Computed values

[PBEsol+DMFT] orthorhombic TaCo6Ti5 [Cmmm, No. 65], under 10 GPa: computed band gap = 0.00 eV
[hybrid DFT (HSE06)] orthorhombic Re3Pd5 [Cmmm, No. 65]: computed band gap = 0.00 eV
[DFT (r2SCAN)] CTe2 [Pbcn], -1.6% biaxial strain in the (001) plane: computed band gap = 1.05 eV
[vdW-DF2] rhombohedral AgNi2IO6 [R3, No. 146] (remark: not the ground state): computed band gap = 0.00 eV